DFT results

1. CoCr$_3$(PO$_4$)$_6$ in P1, triclinic: r²SCAN+U O 2p orbital occupancy per atom 4.9, oxygen 2p band centre (filled states only, Fermi level at zero) -3.26 eV
2. Y$_6$MgSe$_8$ in Fm$\bar{3}$m, cubic: r²SCAN+rVV10 Y 4d orbital occupancy per atom 2.1, Se 4p orbital occupancy per atom 4.7, selenium 4p band centre (filled states only, Fermi level at zero) -4.73 eV
3. cesium hexachlorobismuthate(III) in C2/c, monoclinic: r²SCAN+rVV10 Cs 5p orbital occupancy per atom 6.0, barycentre of the filled part of the Cs 5p band referenced to the valence band edge E$_v$ -6.56 eV, Bi 6s orbital occupancy per atom 2.0, barycentre of the filled part of the Bi 6s band referenced to the valence band edge E$_v$ -8.73 eV, Bi 6p orbital occupancy per atom 1.8, Cl 3p orbital occupancy per atom 5.6
4. BiCO$_3$ in R$\bar{3}$m, rhombohedral: r²SCAN+rVV10 O 2p orbital occupancy per atom 4.7, barycentre of the filled part of the O 2p band referenced to the valence band edge E$_v$ -4.45 eV
5. C$_{26}$H$_{28}$CoN$_6$O$_8$ in P$\bar{1}$, triclinic: r²SCAN+rVV10 N 2p orbital occupancy per atom 3.7, barycentre of the filled part of the N 2p band referenced to the valence band edge E$_v$ -5.45 eV, H 1s orbital occupancy per atom 0.6, barycentre of the filled part of the H 1s band referenced to the valence band edge E$_v$ -7.30 eV, Co 3d orbital occupancy per atom 7.2, barycentre of the filled part of the Co 3d band referenced to the valence band edge E$_v$ -1.78 eV
6. MAX-phase Ti$_2$GaN: r2SCAN meta-GGA N 2p orbital occupancy per atom 4.1, nitrogen 2p band centre (filled states only, Fermi level at zero) -5.66 eV
7. NpFeC2 in Amm2: r2SCAN meta-GGA Np 6d orbital occupancy per atom 2.3, neptunium 6d band centre (filled states only, Fermi level at zero) -3.97 eV, Np 5f orbital occupancy per atom 4.0, neptunium 5f band centre (filled states only, Fermi level at zero) -1.05 eV, Fe 3d orbital occupancy per atom 6.6, iron 3d band centre (filled states only, Fermi level at zero) -2.57 eV
8. HfMn$_2$Al$_{10}$ in Cmcm, orthorhombic: r2SCAN meta-GGA Hf 5d orbital occupancy per atom 3.1, hafnium 5d band centre (filled states only, Fermi level at zero) -2.39 eV, Mn 3d orbital occupancy per atom 6.1, manganese 3d band centre (filled states only, Fermi level at zero) -2.09 eV, Al 3p orbital occupancy per atom 2.2, aluminum 3p band centre (filled states only, Fermi level at zero) -4.18 eV